1. orthorhombic Sr₂Ag₅In₄ [Fmmm]: DFT (r2SCAN) optical dielectric constant (real part, 633 nm) -8.4, imaginary permittivity ε″ at 633 nm 17
2. La5Pb3I [P63/mcm]: DFT (r2SCAN) optical dielectric constant (real part, 633 nm) 8.1, imaginary permittivity ε″ at 633 nm 17
3. orthorhombic LaZrCu [Cmcm]: DFT (r2SCAN) optical dielectric constant (real part, 633 nm) -0.64, imaginary permittivity ε″ at 633 nm 22
4. Ir3Te4Se2 [C2/m]: DFT (r2SCAN) optical dielectric constant (real part, 633 nm) 16, imaginary permittivity ε″ at 633 nm 13
5. orthorhombic BaLaMg₆ [Amm2]: DFT (r2SCAN) optical dielectric constant (real part, 633 nm) -11, imaginary permittivity ε″ at 633 nm 14
6. Ba5Ga2Al3Sn [P-6m2]: DFT (r2SCAN) optical dielectric constant (real part, 633 nm) 2.6, imaginary permittivity ε″ at 633 nm 19
7. trigonal BaSrPd₂As₂ [P3̄m1]: r2SCAN+rVV10 optical dielectric constant (real part, 633 nm) 1.2, imaginary permittivity ε″ at 633 nm 6.3
8. monoclinic Sc₆SnGe₂Te₃ [C2/m]: DFT (r2SCAN) optical dielectric constant (real part, 633 nm) 5.1, imaginary permittivity ε″ at 633 nm 14